Calculated properties

With r²SCAN+U, we obtain for CrGeMnO6 (Amm2) a calculated energy band gap of 0.0 eV.
With r²SCAN+U+rVV10, we obtain for chromium antimonate (Cmmm) a calculated energy band gap of 1.6 eV.
Calculations on BaCuBi (P63/mmc) with HSE06 yield a calculated energy band gap of 0.2 eV.
Calculations on Ge2O6Ti (C2) with PBE yield a calculated energy band gap of 3.8 eV.